DFT results

## a-InGaZnO (In:Ga:Zn = 3:2:1), O atom (bonded to 3 In and 1 Ga; 3.30 Å from the defect) at interstitial H (charge -1; as a hydroxyl; nearest metals Zn at 2.5 Å, Ga at 2.5 Å, In at 2.7 Å, In at 2.8 Å and Ga at 3.0 Å)
r²SCAN results
remark: such values missed their lab check; a learned potential made the glass; metals trap two of the electrons, and in HSE06 such forms are almost never as stable as charge +1
¹⁷O quadrupole coupling C_Q (eQV_zz/h): 2.80 MHz
EFG asymmetry parameter η: 0.85

## gas-phase reaction Ti(N(CH3)2)4 + Si(OH)(NH2)3 → Ti(OSi(NH2)3)(N(CH3)2)3 + HN(CH3)2, second reactant: a molecular model of a silanol on nitride; surface modeled: silicon nitride
transition-state theory with Eckart tunneling on PW6B95-D3(BJ)//ωB97X-D3(BJ) results
remark: not checked against measurements; overstated, as the saddle lies below the reactants
log10(k$_∞$/cm³ molecule⁻¹ s⁻¹) at 100 °C: -14.6
log10(k$_∞$/cm³ molecule⁻¹ s⁻¹) at 200 °C: -15.2
log10(k$_∞$/cm³ molecule⁻¹ s⁻¹) at 300 °C: -15.4
log10(k$_∞$/cm³ molecule⁻¹ s⁻¹) at 400 °C: -15.6

## amorphous Ta$_{50}$C$_{25}$N$_{25}$ (a-Ta$_{50}$C$_{25}$N$_{25}$), spin polarization off, neighbour list from summed covalent radii with a 0.45 Å margin
r²SCAN results
remark: a learned potential made the glass
C-C partial coordination number: 0.21
average coordination number of C by Ta: 5.48
average coordination number of N by Ta: 4.87
average coordination number of Ta by C: 2.74
average coordination number of Ta by N: 2.43
Ta-Ta partial coordination number: 10.38

## 2×1-reconstructed Ge(001), otherwise Cl-terminated, reaction SiH4(g) → SiH3* + H* (dissociative adsorption) at the two atoms of one dimer (bare Ge and bare Ge), 2.56 nm² slab cell
HSE06-D3(BJ)//r2SCAN+rVV10 with a ωB97M-V cluster correction results
remark: not checked against measurements
ΔE$_{rxn}$ from the separated reactants to the product: -1.80 eV

## amorphous InGaZnO$_4$ quenched at 3 K/ps, In atom (with a share of the trapped electrons; neighbours O at 2.09, 2.20, 2.37 and 2.59 Å; nearest metal Ga at 2.75 Å; 2.71 Å from the defect) at interstitial H (charge -1; as a hydroxyl; nearest metals Zn at 2.2 Å, In at 2.6 Å, Ga at 2.6 Å, In at 2.7 Å and In at 2.8 Å)
r²SCAN results
remark: such values missed their lab check, which had only other elements; a learned potential made the glass; metals trap two of the electrons, and in HSE06 such forms are almost never as stable as charge +1; includes a lasting rearrangement of the glass
indium-115 quadrupolar coupling C_Q: -420 MHz
EFG asymmetry parameter η: 0.77

## R-type BN homobilayer with Ab Bc stacking, site order bottom to top, uppercase = anion, symmetric double-gate doping, T$_{el}$ = 300 K, fixed ions, ΔV = V$_{vac}$(top) − V$_{vac}$(bottom), each extrapolated to the midplane of the outermost atoms
r2SCAN+rVV10 results
remark: this method missed its lab check
electrostatic potential step Δφ at a 2D hole density of 3×10¹³ cm⁻²: 20.0 mV
electrostatic potential step Δφ at a 2D hole density of 1×10¹³ cm⁻²: 55.1 mV
electrostatic potential step Δφ at a 2D hole density of 0.3×10¹³ cm⁻²: 91.4 mV
potential step at zero carrier density: 115.1 mV

## β-silicon nitride, Ge replacing Si (GeSi), charge -1, spin 1/2, about Cs symmetry, nucleus: N with 3 Si at 1.74 Å, 3.0 Å from the atom with the most spin
r2SCAN on HSE06 geometries results
remark: this charge is never the stable one
¹⁴N nuclear quadrupole coupling constant: -2.24 MHz
atomic spin population (Voronoi partitioning): 0.034 electrons

## monoclinic Ca$_2$Pt$_2$In (C2/c), crystal structure from r²SCAN, cell edges b, c, a in order of increasing length
LAK + Boltzmann transport with a constant relaxation time results
remark: the same calculation in r2SCAN missed its lab check on Hall coefficients for a constant mean free path; the mean Hall coefficient's sign depends on the scattering that is assumed
orientation-averaged normal Hall coefficient at 295 K (low field, negative for n-type conduction): -4.01 ×10⁻¹⁰ m³/C